DFT results

When Ni2GaAs in #14 is calculated with r2SCAN, the bulk modulus is 140 GPa. We ran r2SCAN on the (001) surface of In2BiP in I-42d and found that its surface energy is 0.58 J/m². When Cs2Pt3S4 in #69 is calculated with HSE06, the calculated band gap is 2.64 eV. We ran r2SCAN+U on RbV4O8 in #12 and found that its calculated least direct gap is 0.54 eV. We ran HSE06 on Lu2MnTiO6 in #14 and found that its largest atomic moment is 4.16 μB, its magnetisation is 0.00 T and its lead of parallel spins over the best other order is -3 meV per magnetic atom. We ran r2SCAN on α-V3S and found that its density is 6.15 g/cm³, its energy above competing phases is 43 meV/atom, its cohesive energy is 4.86 eV/atom and its states at Fermi level is 0.76 per eV per atom. We ran DD-r2SCANH with spin-orbit coupling on Ga2Ge2O7 in #14 and found that its excess of the least direct gap over the band gap by DD-r2SCANH is 0.00 eV. When Hg3Ga2S6 in #146 is calculated with r2SCAN+rVV10, the density is 5.89 g/cm³, the energy above competing phases is 64 meV/atom and the cohesive energy is 2.89 eV/atom. When hillite (Ca2Zn(PO4)2·2H2O) is calculated with r2SCAN+rVV10, the volume is 9.6 Å³ per atom. When the (112) surface of tetraarsenic trisulfide (As4S3) in #62 is calculated with r2SCAN+rVV10, the surface energy is 0.17 J/m². When HfVSi in I4/mmm (no spin) is calculated with r2SCAN, the calculated band gap is 0.00 eV. We ran r2SCAN on the (101) surface of In2BiAs in I-42d and found that its surface energy is 0.52 J/m². When CdAsP in #33 is calculated with HSEsol, the net moment is 0.00 μB per atom. When MgCdTi2O6 in #146 is calculated with r2SCAN, the bulk modulus is 171 GPa. We ran HSE06 on 2H-molybdenum disulfide in #194 and found that its calculated band gap is 1.44 eV. We ran AFQMC on the volume (with the RPA's size correction) on MgAlH5 in #20 and found that its bulk modulus by AFQMC is 51.6 GPa, its volume by AFQMC is 8.76 Å³ per atom and its correction by AFQMC to the volume is -1.5 %. We ran r2SCAN on the (02-21) surface of Zr2FeCo3 in #166 and found that its surface energy is 2.35 J/m². When the (101) surface of Fe5Co4Ge in #12 is calculated with r2SCAN, the surface energy is 2.39 J/m². We ran r2SCAN on Mg5Se4S in #82 and found that its net moment is 0.00 μB per atom. We ran r2SCAN on NdMnSi in P4/nmm and found that its density is 5.99 g/cm³, its energy above competing phases is -45 meV/atom and its states at Fermi level is 0.29 per eV per atom. When the (100) surface of Th6Mn23 in #225 is calculated with r2SCAN, the surface energy is 1.51 J/m². We ran r2SCAN on the (100) surface of Ir4CuGa3 in #139 and found that its surface energy is 1.85 J/m². When Ag2HgSiSe2S2 in C2 is calculated with r2SCAN, the energy of formation is -0.37 eV per atom. When Ti4CN3 in R-3m is calculated with the RPA on the bulk modulus (on r2SCAN's orbitals), the bulk modulus by the RPA is 279 GPa.